{"compound": "CoPtAl₂", "space_group": "P4/mmm", "method": "DFT (LDA)", "remark": "doubtful: it includes the strain energy of another functional's geometry", "mixing enthalpy with respect to Pm3̄m CoAl and Pm3̄m PtAl [meV atom⁻¹]": 12.34}